DFT results

Crystal; Space group; Case; Method; Typical nearest-neighbour Lu–Lu separation [Å]; Typical interatomic distance from lutetium to the closest aluminum atom [Å]; Typical nearest-neighbour Al–Al separation [Å]
Al3Lu; Pm-3m; antisite disorder, long-range order parameter 0.74, where 1 is ordered and 0 random; DFT-PBEsol; 3.17; 2.91; 2.82